Simulation summary

[r2SCAN+rVV10] Si(001)-(2×1)-H surface with the in-plane lattice strained −1.5% from its unstrained value, neutral Pb atom on Si's site, 2.29 nm² surface cell (remark: this method missed its lab check): segregation energy from layer 9 to layer 6, negative if favorable = -0.02 eV
[r2SCAN+rVV10] clean strained-Si (001) surface (2×1, −3.0% in-plane strain), neutral Sb atom on Si's site, 2.22 nm² surface cell (remark: this method missed its lab check; may include the trapping of the dopant's carrier): segregation energy from layer 9 to layer 6, negative if favorable = -0.12 eV